First-principles data

HSE06 gives Fe on Zr's site in monoclinic ZrO2 (P21/c) (charge -1, 5 unpaired electrons) a distance from Fe to O (the 7th nearest O) of 2.54 Å and a stretching force constant between Fe and O (the 7th nearest O) of -2.5 eV/Å².